Computed values

formula & symmetry & case & theory & remark & result \\
\hline
bare rutile GeO2(110) & - & ordered monolayer of the alcohol C18H38O (R-OH → RO* + H*, R = octadecyl, H* on a surface anion), 2.8 molecules per nm², 1 per cell & rev-vdW-DF2 & this kind of calculation missed its lab check; sensitive to the slab's thickness; such changes were mostly too negative & work function shift ΔΦ on coating (vacuum-level step, excluding band bending) -1.46 eV \\
hexagonal gallium nitride & - & sulfur dopant on a nitrogen site paired with a tin dopant on a gallium site (S_N–Sn_Ga), N↑ − N↓ equivalent to 0 μB at q = +2 and 1 μB at q = +1, higher-lying local minimum at q = +2 & HISS & the pair isn't bound at some charges & mass-weighted displacement ΔQ between charge states +2 and +1 3.34 amu^½ Å; largest atomic displacement between the +2 and +1 charge states 0.26 Å \\
amorphous La₂Si₂O₇ network & - & reaction Si-O + HBr → Si-Br + H-O of one molecule with one Si-O bond, before the molecule arrives, at one 1.66 Å bond selected for its low-energy transition state, attacked Si coordinated to 4 O, leaving O to 2 Si at 123° to that bond & r2SCAN+rVV10 & a learned potential made the glass & QTAIM charge of the attacked Si center 3.22 e; q_Bader(leaving O) -1.66 e \\
amorphous In-Zn oxide (In:Zn = 1:2) & - & Zn atom (bonded to 4 O and 1 H; to 4 O without the defect; 1.81 Å from the defect) at interstitial H (charge -1; as H on metal; nearest metals Zn at 1.7 Å, Zn at 1.8 Å, In at 2.9 Å, Zn at 3.0 Å and Zn at 3.2 Å) & HSE06 on r2SCAN geometries & such values missed their lab check; a learned potential made the glass; usually not the lowest form at this charge & nuclear quadrupole coupling constant C_Q of ⁶⁷Zn -16.1 MHz \\
alpha-quartz silica & - & gallium dopant on a silicon site paired with a magnesium dopant on a silicon site (Ga_Si–Mg_Si), charge 0, spin 1/2, about C1 symmetry, nucleus: Si with 4 O at 1.58 to 1.72 Å, 2.42 Å from the atom with the most spin & DD-PBE0 on HSE06 geometries & the isotropic part lacks core polarization & isotropic HFCC of ²⁹Si 12.6 MHz; A_dip(²⁹Si) (A∥ = A_iso + 2A_dip) -0.63 MHz \\
bare AlN(10-10) & - & C atom (in C4H10AlO; bonded to 3 H and C; one of 2 alike) of reacted AlMe2(OiPr) (split into C4H10AlO (on Al and N) and CH3 (on Al)), coverage 0.59 per nm² & HSE06 ΔSCF on r2SCAN+rVV10 geometries & not checked against measurements; other products may be lower & ΔEB(C 1s) vs. C bonded to 3 H and C in AlMe2(OiPr)(g) -0.54 eV \\
nickel & Fm3̄m & ledge along [010] on the (100)-oriented surface, stepped (301) face without reconstruction, monolayer steps, 5.2 Å terrace width, 6-coordinate Ni atom counting bonds up to 2.94 Å & PBEsol & - & outward displacement from the bulk position normal to the vicinal surface -0.12 Å; mean bond strain with respect to the bulk crystal -2.6 %; εd − EF (occupied states only) -1.60 eV; on-site magnetic moment m 0.78 Bohr magnetons \\
beryllium telluride & F4̄3m & under (111)[11̄0] shear, all other stress components relaxed & r2SCAN & - & strain normal to the shear plane at 1.4% shear strain 0.0 %; strain normal to the shear plane at 3.5% shear strain 0.0 %; strain normal to the shear plane at 7% shear strain 0.2 %; strain normal to the shear plane at 10.5% shear strain 0.3 %; strain normal to the shear plane at 14% shear strain 0.5 %; strain normal to the shear plane at 17.5% shear strain 0.7 % \\
Ru(101̄0) + 8.7 S/nm² (adsorbed on the bare surface) & - & reaction S(g) → S(surface), 0.92 nm² supercell & rev-vdW-DF2//r2SCAN+rVV10 & r2SCAN+rVV10 missed its lab check; r2SCAN+rVV10's magnetism here may be an artefact & avg. reaction energy, zero to current coverage -5.78 eV \\
amorphous oxide with a metal composition of In:Ga:Zn = 1:3:2 & - & O atom (bonded to 3 In and 1 Ga; to 2 In and 1 Ga without the defect; 2.87 Å from the defect) at interstitial H (charge +1; as a hydroxyl; nearest metals Zn at 2.2 Å, Zn at 2.4 Å, In at 2.6 Å, Zn at 2.6 Å and Ga at 2.9 Å) & HSE06 on r2SCAN geometries & such values missed their lab check; a learned potential made the glass & electric quadrupole coupling constant C_Q of the O-17 nucleus -3.39 MHz \\
the aqueous cleavage of the Ge-Si bond of GeH2(SiH3)-SiH3 (a cluster model of SiGe) by water & - & 1 further explicit water, in pure water, direct path with no adduct & ωB97M-V/SMD//B3LYP-D4 & this method missed its lab check; ωB97M-V's barriers for Ge and SiGe are far above those from measured etch rates & gas-phase electronic contribution to ΔG‡ at 25 °C 190.7 kJ/mol; continuum solvation contribution to the Gibbs energy of activation at 25 °C -19.0 kJ/mol; zero-point vibrational energy (ZPVE) contribution to the Gibbs energy of activation at 25 °C 1.6 kJ/mol; thermal enthalpy part of the Gibbs energy barrier at 25 °C -0.7 kJ/mol; contribution of the entropy of activation to ΔG‡ at 25 °C (−TΔS‡) 34.9 kJ/mol \\
reaction Si2H6* → SiH3SiH2* + H* on Si-terminated C54-TiSi2(111) precovered with 3.9 (Cp) per nm² & - & supercell area of 1.82 nm² & rev-vdW-DF2 & the layer has a lower arrangement that the search missed; the saddle has no imaginary mode on a rigid slab; getting through the layer probably has a higher barrier & Si-H bond length in the transition state (breaking bond) 2.52 Å; transition-state net Bader charge of the adsorbate -0.96 e; zero-point energy correction to the forward activation energy -0.09 eV \\
reaction MoO2(acac)2* → MoO2(CH3C(O)CHC(CH2)O)(acac)* + H* on Mo(321) precovered with 7.8 H per nm² & - & 1.67 nm² cell, acac: acetylacetonate & rev-vdW-DF2 & this method missed its lab check on clean surfaces' barriers; the barrier may be far too high, as the path may not begin at the reactant's lowest pose; further bonds break past the saddle & energy barrier for the surface reaction from the adsorbed initial state 0.88 eV; saddle-point energy with respect to the gaseous reactant -5.52 eV \\
reactant complex of the gas-phase protolysis Ru(acac)2(CO)2 + N2H4 → Ru(NH2NH)(acac)(CO)2 + Hacac & - & singlet; Hacac: acetylacetone (enol), acac: acetylacetonate & r2SCAN-D4//ωB97X-D3(BJ) & not checked against measurements & enthalpy change from the free reactants at 298 K -33.8 kJ/mol \\
bixbyite indium oxide & - & calcium dopant on an indium site (Ca_In), +1 charge state on the C2 indium site, excluding phonon scattering by free carriers & r2SCAN + T-matrix and Boltzmann transport & this method missed its lab check on dopants that give free carriers; the defect's scattering is probably a little low & phonon thermal conductivity at 300 K and a defect density of 1 × 10¹⁷ cm⁻³ 13.4 W m-1 K-1; lattice thermal conductivity (LTC) with 1 × 10^18 defects/cm^3 at T = 300 K 13.4 W m-1 K-1; lattice thermal conductivity (LTC) with 1 × 10^19 defects/cm^3 at T = 300 K 13.1 W m-1 K-1; κph (T = 300 K, N_def = 1 × 10²⁰ cm⁻³) 11.0 W m-1 K-1; phonon heat conductivity for 1 × 10²¹ defects per cubic centimeter at 300 K 6.13 W m-1 K-1 \\
amorphous gallium-zinc oxide (1:1 Ga:Zn) & - & O atom (bonded to 2 Ga and 2 Zn at 1.85 to 2.18 Å), melt-quench model no. 6, without defects & LAK on r2SCAN geometries & such values missed their lab check; a learned potential made the glass & electric quadrupole coupling constant C_Q of the O-17 nucleus 2.06 MHz \\
surface reaction SiH(CH₃)₃_ads → Si(CH₃)₃_ads + H_ads on single-crystal Pt(111) & - & - & rev-vdW-DF2 & this method missed its lab check; the path may rise further; it probably has a faster way to split; only an estimate, as no saddle converged & energy barrier for the surface reaction from the adsorbed initial state 0.50 eV; saddle-point energy with respect to the gaseous reactant -0.01 eV \\
GeH₂(GeH₃)-H germanium model cluster with its Ge-H bond oxidized by H₂O₂ + NH₃ in aqueous solution & - & 3 more explicit waters, c(etchant) = 1 mol/L, etchant preassembled, oxidation in one step & ωB97M-V/SMD//B3LYP-D4 & this method missed its lab check; the change with temperature is unreliable; B3LYP-D4 and ωB97M-V disagree, so the saddle may be misplaced; probably too high, as this functional overestimates saddles with a long O-O bond; ωB97M-V's barriers for Ge and SiGe are far above those from measured etch rates & ΔG‡ at 80 °C (maximum rise in G from the reactants or any prior minimum) 169.7 kJ/mol; log10 of the Eyring rate constant per bond (s⁻¹) at 80 °C and 1 M preassociated etchant -12.2 \\
gas-phase reaction Cu(OAc)2 → Cu(OAc) + OAc & - & - & a collision-limit estimate on CCSD(T)//PBE0-D3(BJ) & not checked against measurements; the program warned about an electronic state & log10 of the upper limit to the high-pressure-limit rate constant (s⁻¹) at 200 °C -20.7; log10 of the upper limit to the high-pressure-limit rate constant (s⁻¹) at 300 °C -13.7; log10 of the upper limit to the high-pressure-limit rate constant (s⁻¹) at 400 °C -8.7 \\
gaseous In(MeCp) & - & name: (methylcyclopentadienyl)indium & binary-encounter-Bethe (BEB) theory on G0W0 levels//ωB97X-D3(BJ) & not checked against measurements & 10 eV total electron ionisation (EI) cross-section 1.00 Å²; 12 eV total electron ionisation (EI) cross-section 2.28 Å²; 15 eV total electron ionisation (EI) cross-section 4.60 Å²; 20 eV total electron ionisation (EI) cross-section 8.80 Å²; 30 eV total electron ionisation (EI) cross-section 14.6 Å²; 50 eV total electron ionisation (EI) cross-section 19.2 Å² \\
Pb diffusion along the Σ11 symmetric tilt grain boundary of fcc Rh with boundary plane (113) and tilt axis [11̄0] & - & - & PBEsol & the same calculation in r2SCAN missed its lab check & E_seg relative to the most stable bulk Rh site (negative = bound) -0.51 eV \\
gaseous BH3(PMe3) & - & name: trihydrido(trimethylphosphine)boron & binary-encounter-Bethe (BEB) theory on G0W0 levels//ωB97X-D3(BJ) & this method missed its lab check & maximum total electron-impact ionization cross section 16.6 Å² \\
TiB2 & P6/mmm & AlB2-type structure, in tension along [0001], other stresses relaxed & r2SCAN & not checked against measurements; in r2SCAN an instability sets in before the peak & engineering tensile strain at peak stress 32.5 % \\
β-phase Si₃N₄(0001) at coverages of 6.0 NH₂ nm⁻² and 6.0 NH nm⁻² & - & reaction N-H* + [Cu(iPr-amd)]2 → N-Cu2(iPr-amd)* + HiPr-amd (first ligand exchange; iPr-amd = N,N'-diisopropylacetamidinato), cell area 1.50 nm² & r2SCAN+rVV10 & - & zero-point energy correction to the adsorption energy before reaction 0.00 eV; zero-point energy correction to the reaction energy (separated reactants to separated products) 0.00 eV \\